Calculated properties

## cubic Cr6GaGe (Pm-3, No. 200), no spin
r2SCAN results
average volume per atom: 11.8 Å^3/atom

## monoclinic LaScOSe2 (P2_1/m, No. 11), species: Se
r²SCAN+rVV10 results
decomposition energy for Se(s) loss: 2.71 eV per Se atom
relative mass loss Δm/m0 for the first Se removal step: 11.0 %

## orthorhombic CaCu3O4 (Cmmm, No. 65)
r²SCAN+rVV10 results
K0: 117 GPa

## cubic Ba2NiTcO6 (Fm-3m, No. 225)
HSE06 results
computed smallest direct band-gap energy Eg,dir: 1.20 eV
theoretical density: 6.79 g/cc

## orthorhombic La2GaGe2 (Amm2, No. 38)
LDA results
heat of formation: -0.81 eV atom⁻¹

## monoclinic BeHF (C2/m, No. 12)
HSE06 results
computed bandgap energy: 6.81 eV

## tetragonal K2CoI4 (I-42m, No. 121)
r2SCAN results
computed smallest direct band-gap energy Eg,dir: 1.77 eV

## tetragonal ScCo2Si2 (P4/nmm, No. 129)
r2SCAN results
net magnetization: 0.00 μB per atom

## Ta2Re (I4/mmm)
PBE results
average volume per atom: 17.0 Å^3/atom

## tetragonal ZnCo4O5 (I-4, No. 82)
r2SCAN results
spin polarisation of the current along its most favourable direction: 0.0 %
largest altermagnetic band splitting: 0.00 eV
average altermagnetic spin splitting: 0.000 eV
energy of the lowest non-altermagnetic order relative to the lowest altermagnetic order: 0.0 meV per magnetic atom

## Ta4Fe7Si6 (Im-3m)
PBE results
net magnetization: 0.12 μB per atom

## monoclinic sodium metaplumbate (Na2PbO3) (C2/c, No. 15)
r2SCAN results
heat of formation: -1.45 eV atom⁻¹
experiment: Na2PbO3 (phase not stated): formation enthalpy -205 kcal/mol (298 K)